Calculated properties

Within EAM (force field), AgCu2Pt in Pmm2 (remark: without LO-TO splitting) is found to have a top zone-centre optical mode of 231 1/cm.

Within DFT (PBEsol), AlCoCu in F-43m (remark: without LO-TO splitting) is found to have a top zone-centre optical mode of 311 1/cm.

InLiO2 in R-3m was studied in MACE-MPA-0 (machine-learned potential) (remark: without LO-TO splitting), where its top zone-centre optical mode equals 474 1/cm.

HfTi2N3 in P-3m1 was studied in PET-OMAD-S (machine-learned potential) (remark: without LO-TO splitting), where its top zone-centre optical mode equals 589 1/cm.